Computed values

formula  symmetry  theory  result
silver gallium selenide  P-4m2  r2SCAN+rVV10 and r2SCAN  largest longitudinal e 0.14 C/m²; largest longitudinal d 3.4 pC/N; size of hydrostatic d 0.0 pC/N; largest longitudinal g 34.8 mV m/N; largest thickness coupling k2 0.2 %; largest clamped film e31f 0.17 C/m²
strontium calcium hafnium oxide (SrCa3Hf4O12)  Pm  DFT-r2SCAN  largest longitudinal e 0.34 C/m²; largest longitudinal d 1.6 pC/N; largest shear d 2.0 pC/N; size of hydrostatic d 0.3 pC/N; largest longitudinal g 6.5 mV m/N; largest thickness coupling k2 0.2 %